clean copper (111) surface, reaction AlMe2(OiPr) → AlMe(OiPr)* + Me* (AlMe2(OiPr) = isopropoxodimethylaluminium) at a full inhibitor layer of acetic acid (bound by AcOH → C2H3O2* + ½ H2; 6.7 per nm²), less one molecule per cell,, 1.48 nm² cell, gas at 10 Pa by transition-state theory on optB88-vdW//r2SCAN+rVV10 (remark: not checked against measurements; an unconfirmed saddle; the inhibitors move aside, over an unknown barrier; with estimated vibrations) -> log10 of net reaction events per site per second at 150 °C, disregarding competing reactions -0.9, log10 of net reaction events per site per second at 250 °C, disregarding competing reactions -0.8, log10 of net reaction events per site per second at 350 °C, disregarding competing reactions -0.9
bare Mo(110), reaction Mo(PhEt)2 → C16H19Mo* + H* (by C-H scission; Mo(PhEt)2 = bis(ethylbenzene)molybdenum) at a full inhibitor layer of butanethiol (bound by BuSH → C4H9S* + ½ H2; 5.9 per nm²), less one molecule per cell,, 1.54 nm² cell, gas at 10 Pa by transition-state theory on rev-vdW-DF2//r2SCAN+rVV10 (remark: not checked against measurements; a structure isn't fully relaxed; an unconfirmed saddle; assumes that the H is carried off; with estimated vibrations) -> log10 of net reaction events per site per second at 150 °C, disregarding competing reactions -16.0, log10 of net reaction events per site per second at 250 °C, disregarding competing reactions -13.3, log10 of net reaction events per site per second at 350 °C, disregarding competing reactions -11.5
clean ruthenium (0001) surface, reaction Hf(MeCp)2Me(OMe) → Hf(MeCp)2(OMe)* + Me* (Hf(MeCp)2Me(OMe) = methoxo(methyl)bis(methylcyclopentadienyl)hafnium) at a full inhibitor layer of butanethiol (bound by BuSH → C4H9S* + ½ H2; 5.7 per nm²), 1.57 nm² cell, gas at 10 Pa by transition-state theory on rev-vdW-DF2//r2SCAN+rVV10 (remark: not checked against measurements; a surface atom is drawn up, over an unknown barrier; from a constrained structure, not a true saddle; the final products' energy is unknown; the inhibitors move aside, over an unknown barrier; with estimated vibrations) -> log10 of net reaction events per site per second at 150 °C, disregarding competing reactions -79.0, log10 of net reaction events per site per second at 250 °C, disregarding competing reactions -64.8, log10 of net reaction events per site per second at 350 °C, disregarding competing reactions -55.1
a-SiO2 slab with 4.1 surface OH per nm², reaction O-H* + RuO4 → O-RuO3(OH)*, 1.45 nm² cell, gas at 10 Pa by transition-state theory on ωB97M-V//r2SCAN+rVV10 (remark: r2SCAN+rVV10 missed its lab check on sticking probabilities; its electronic state is in doubt; one patch of a glass that a learned potential made; the product can fall back, so it assumes a further step that takes 1 s; the slab has a lower form) -> log10 of net reaction events per site per second at 150 °C, disregarding competing reactions -21.1, log10 of net reaction events per site per second at 250 °C, disregarding competing reactions -19.4, log10 of net reaction events per site per second at 350 °C, disregarding competing reactions -18.2, log10 of net reaction events per site per second at 450 °C, disregarding competing reactions -17.3
H/Si(100)-(2×1) at one H per dimer atom, reaction PH2(tBu) → PH(tBu)* + H* (opening one of the surface's Si-Si bonds; PH2(tBu) = (tert-butyl)phosphine), 1.18 nm² cell, gas at 10 Pa by transition-state theory on rev-vdW-DF2//r2SCAN+rVV10 (remark: this method missed its lab check on sticking probabilities; the product can fall back, so it assumes a further step that takes 1 s) -> log10 of net reaction events per site per second at 150 °C, disregarding competing reactions -9.5, log10 of net reaction events per site per second at 250 °C, disregarding competing reactions -8.8, log10 of net reaction events per site per second at 350 °C, disregarding competing reactions -9.5, log10 of net reaction events per site per second at 450 °C, disregarding competing reactions -9.9
a-TiO2 slab with 4.1 surface OH per nm², reaction MoCl5 → MoCl4* + Cl* at a full inhibitor layer of butanethiol (bound by BuSH + OH* → C4H9S* + H2O; 2.7 per nm²), less one molecule per cell,, 1.46 nm² cell, gas at 10 Pa by transition-state theory on r2SCAN+rVV10 (remark: not checked against measurements; from a constrained structure, not a true saddle; one patch of a glass that a learned potential made; the product can fall back, so it assumes a further step that takes 1 s; the top may be a constrained point on the way into the layer; with estimated vibrations) -> log10 of net reaction events per site per second at 250 °C, disregarding competing reactions -2.1, log10 of net reaction events per site per second at 400 °C, disregarding competing reactions -3.0, log10 of net reaction events per site per second at 550 °C, disregarding competing reactions -5.0
a-Si3N4 with 4.3 NH2 and 4.3 NH groups per nm² after chemisorption of Mo(cht)(CO)3 as Mo(cht)(CO)2* with loss of CO, reaction Mo(cht)(CO)2* + H2 → Mo(cht)(CO)2(H2) (which leaves the surface), 1.16 nm² cell, gas at 10 Pa by transition-state theory on rev-vdW-DF2//r2SCAN+rVV10 (remark: not checked against measurements; a lower path may exist; its edge-sharing tetrahedra may be unusually reactive; one patch of a glass that a learned potential made; the slab has a lower form) -> log10 of net reaction events per site per second at 150 °C, disregarding competing reactions -8.5, log10 of net reaction events per site per second at 250 °C, disregarding competing reactions -6.1, log10 of net reaction events per site per second at 350 °C, disregarding competing reactions -4.5, log10 of net reaction events per site per second at 450 °C, disregarding competing reactions -3.3
bare Pt(111), reaction SiMe3(NMe2) → SiMe3* + NMe2* (SiMe3(NMe2) = (dimethylamino)trimethylsilane), 1.07 nm² cell, gas at 10 Pa by transition-state theory on rev-vdW-DF2//r2SCAN+rVV10 (remark: this method missed its lab check on sticking probabilities; its electronic state is in doubt; the product can fall back, so it assumes a further step that takes 1 s; with estimated vibrations) -> log10 of net reaction events per site per second at 150 °C, disregarding competing reactions -0.1, log10 of net reaction events per site per second at 250 °C, disregarding competing reactions -2.0, log10 of net reaction events per site per second at 350 °C, disregarding competing reactions -4.2, log10 of net reaction events per site per second at 450 °C, disregarding competing reactions -5.8
clean (100) surface of TiN, reaction SiMe(NMe2)3 → C7H20N3Si* + H* (by C-H scission, with the H going to the surface's N; SiMe(NMe2)3 = tris(dimethylamino)(methyl)silane), 1.16 nm² cell, gas at 10 Pa by transition-state theory on r2SCAN+rVV10 (remark: this method missed its lab check on sticking probabilities; the product can fall back, so it assumes a further step that takes 1 s; with estimated vibrations) -> log10 of net reaction events per site per second at 150 °C, disregarding competing reactions -14.2, log10 of net reaction events per site per second at 250 °C, disregarding competing reactions -15.0, log10 of net reaction events per site per second at 350 °C, disregarding competing reactions -15.6, log10 of net reaction events per site per second at 450 °C, disregarding competing reactions -15.9
a-HfO2 slab with 6.7 surface OH per nm², reaction O-H* + RuCp2 → O-Ru(C5H5)* + CpH (RuCp2 = bis(cyclopentadienyl)ruthenium), 1.19 nm² cell, gas at 10 Pa by transition-state theory on rev-vdW-DF2//r2SCAN+rVV10 (remark: this method missed its lab check on sticking probabilities; one patch of a glass that a learned potential made) -> log10 of net reaction events per site per second at 150 °C, disregarding competing reactions -14.8, log10 of net reaction events per site per second at 250 °C, disregarding competing reactions -11.9, log10 of net reaction events per site per second at 350 °C, disregarding competing reactions -10.0, log10 of net reaction events per site per second at 450 °C, disregarding competing reactions -8.7
a-WO3 surface (4.1 OH nm⁻²) representing the native oxide of tungsten, reaction O-H* + MoCl5 → O-MoCl4* + HCl at a full inhibitor layer of (dimethylamino)trimethylsilane (bound by SiMe3(NMe2) + H* → SiC3H9* + C2H7N; 2.7 per nm²), 1.46 nm² cell, gas at 10 Pa by transition-state theory on rev-vdW-DF2//r2SCAN+rVV10 (remark: not checked against measurements; a product has no bond to the surface, and might desorb; a surface atom is drawn up, over an unknown barrier; from a constrained structure, not a true saddle; its electronic state is in doubt; may be too low, as electrons probably enter the slab's coarsely sampled conduction band; one patch of a glass that a learned potential made; the true top may be higher; with estimated vibrations) -> log10 of net reaction events per site per second at 250 °C, disregarding competing reactions -20.3, log10 of net reaction events per site per second at 400 °C, disregarding competing reactions -15.8, log10 of net reaction events per site per second at 550 °C, disregarding competing reactions -13.0
hydroxylated monoclinic ZrO2(-111), with 4.5 bridging OH per nm², reaction O-H* + Hf(NMe2)4 → O-Hf(NMe2)3* + HNMe2 (Hf(NMe2)4 = tetrakis(dimethylamido)hafnium) at a full inhibitor layer of butanal (bound by butanal + H* → C4H9O*; 3.0 per nm²), 1.33 nm² cell, gas at 10 Pa by transition-state theory on optB88-vdW//r2SCAN+rVV10 (remark: not checked against measurements; an unconfirmed saddle; the separated products may be too high; with estimated vibrations) -> log10 of net reaction events per site per second at 150 °C, disregarding competing reactions -9.2, log10 of net reaction events per site per second at 250 °C, disregarding competing reactions -8.9, log10 of net reaction events per site per second at 350 °C, disregarding competing reactions -8.6